Computed values

Task: estimate the DFT (r2SCAN) result for a Zn atom (bonded to 4 O; 2.66 Å from the defect) at interstitial H (charge -1; as H on metal; nearest metals Ga at 1.6 Å, In at 2.3 Å, Zn at 2.7 Å, Ga at 3.0 Å and Ga at 3.0 Å) in low-density amorphous InGaZnO₄ (4.75 g/cm³) (remark: not checked against measurements; a learned potential made the glass; usually not the lowest form at this charge; includes a lasting rearrangement of the glass; without the cell's charged background, about 0.2 eV higher per unit of positive charge; with the core hole its sign may differ).
Answer: initial-state ΔBE(Zn 1s) vs. the Zn mean in the defect-free film -0.19 eV and defect-induced initial-state shift in the Zn 1s binding energy of the same atom -0.27 eV